Co3 Ge3 Ni1 Si1 Ti2 (P1) by HSE06 → atomic volume 13.3 Å^3/atom
Nb1 S8 W3 (Pm) by r²SCAN+D3(BJ) → atomic volume 18.1 Å^3/atom
Al4 Ge1 Pt1 (P4/mmm) by PBEsol → atomic volume 17.7 Å^3/atom
ordered In0.25Ga0.75Se0.875S0.125 (Cm) by rVV10 → atomic volume 26.6 Å^3/atom
Bi1 Li1 Sr1 Te3 (P21/m) by HSE06 → atomic volume 32.9 Å^3/atom
Al1 P1 Pt5 (P4/mmm) by mBEEF → atomic volume 14.4 Å^3/atom
Hg3 Pd4 (Immm) by PBEsol → atomic volume 16.6 Å^3/atom
Al3 Au1 Cu2 (P4/mmm) by EAM (force field) → atomic volume 15.7 Å^3/atom
Co3 Ni1 Pd3 (R3m) by PET-OMat-S (machine-learned potential) → atomic volume 13.0 Å^3/atom
ordered CuInSe0.5S1.5 (C2) by r²SCAN → atomic volume 22.0 Å^3/atom
ordered V8Al0.5In0.5 (C2/m) by PET-MAD-S 1.6 (machine-learned potential) → atomic volume 14.1 Å^3/atom
Ca2 Mg3 Y1 (P4/mmm) by r²SCAN → atomic volume 30.0 Å^3/atom